compound  system  theory  remark  result
a-InGaZnO4 at a low density of 4.75 g/cm³  O atom (bonded to 2 In and 1 Ga; 2.78 Å from the defect) at an O vacancy holding one H (charge -1; as H on metal; the missing O was bonded to 2 Ga and 1 Zn; nearest metals Zn at 1.7 Å, Ga at 1.7 Å, Ga at 2.9 Å, Ga at 3.5 Å and In at 3.8 Å)  HSE06 on r²SCAN geometries  such values missed their lab check; a learned potential made the glass; metals trap two of the electrons, and in HSE06 such forms are almost never as stable as charge +1  ¹⁷O quadrupolar coupling constant C_Q 4.95 MHz
amorphous InGaZnO_x (In/Ga/Zn molar ratio 1/4/1)  O atom (bonded to 2 Ga and 1 Zn; 3.49 Å from the defect) at interstitial H (charge -1; as a hydroxyl; nearest metals Ga at 2.4 Å, Zn at 2.6 Å, In at 2.8 Å, In at 2.9 Å and Ga at 3.2 Å)  LAK on r²SCAN geometries  such values missed their lab check; a learned potential made the glass; metals trap two of the electrons, and in HSE06 such forms are almost never as stable as charge +1  ¹⁷O quadrupolar coupling constant C_Q 5.98 MHz
amorphous indium gallium oxide with an atomic In:Ga ratio of 3:1  O atom (bonded to 3 In and 1 Ga; to 2 In and 1 Ga without the defect; 3.99 Å from the defect) at interstitial H (charge -1; as H on metal; nearest metals In at 1.8 Å, In at 1.9 Å, Ga at 2.8 Å, Ga at 3.2 Å and In at 3.5 Å)  HSE06 on r²SCAN geometries  such values missed their lab check; a learned potential made the glass; usually not the lowest form at this charge; the sign means little, as η is near 1  ¹⁷O quadrupolar coupling constant C_Q -2.63 MHz
amorphous InGaZnO_x (In/Ga/Zn molar ratio 5/1/6)  O atom (bonded to 1 In, 1 Ga and 2 Zn; 3.02 Å from the defect) at interstitial H (charge -1; as a hydroxyl; nearest metals Zn at 2.1 Å, In at 2.4 Å, Zn at 2.5 Å, Zn at 2.6 Å and Zn at 2.9 Å)  r2SCAN  such values missed their lab check; a learned potential made the glass; the structure isn't a minimum in HSE06; it may ionize in a larger cell; metals trap two of the electrons, and in HSE06 such forms are almost never as stable as charge +1; includes a lasting rearrangement of the glass  ¹⁷O quadrupolar coupling constant C_Q -3.17 MHz; electric-field-gradient (EFG) asymmetry η 0.80